DFT results

ωB97M-V/SMD//B3LYP-D4 with no outer waters predicts that aqueous C2H3O2S⁻ (singlet, protonated at thiol S; ligand, in any protonation state: thioglycolate) has a partial charge on the most negative donor atom from intrinsic atomic orbital analysis of -0.78 e and an IAO partial charge of the most positively charged hydrogen atom of 0.092 e.
ωB97M-V/SMD//B3LYP-D4 with no outer waters predicts that aqueous-phase NH4⁺ (singlet) has a partial charge on the most negative donor atom from intrinsic atomic orbital analysis of -0.60 e and an IAO partial charge of the most positively charged hydrogen atom of 0.400 e.
ωB97M-V/SMD//B3LYP-D4 with no outer waters gives HCl in an aqueous medium (singlet) a partial charge on the most negative donor atom from intrinsic atomic orbital analysis of -0.25 e and an IAO partial charge of the most positively charged hydrogen atom of 0.247 e.
ωB97M-V/SMD//B3LYP-D4 with no outer waters predicts that C7H4O3²⁻(aq) (singlet; ligand, in any protonation state: salicylate) has a partial charge on the most negative donor atom from intrinsic atomic orbital analysis of -0.87 e.
ωB97M-V/SMD//B3LYP-D4 with no outer waters gives C2H4O3 in an aqueous medium (singlet, protonated at alcohol O and carboxyl O; ligand, in any protonation state: glycolate) a partial charge on the most negative donor atom from intrinsic atomic orbital analysis of -0.62 e and an IAO partial charge of the most positively charged hydrogen atom of 0.424 e.
ωB97M-V/SMD//B3LYP-D4 with no outer waters predicts that C2H2O3²⁻(aq) (singlet; ligand, in any protonation state: glycolate) has a partial charge on the most negative donor atom from intrinsic atomic orbital analysis of -1.06 e.
ωB97M-V/SMD//B3LYP-D4 with no outer waters predicts that aqueous C9H7NO (singlet, protonated at phenolic O; ligand, in any protonation state: 8-hydroxyquinolinate) has a partial charge on the most negative donor atom from intrinsic atomic orbital analysis of -0.56 e and an IAO partial charge of the most positively charged hydrogen atom of 0.407 e.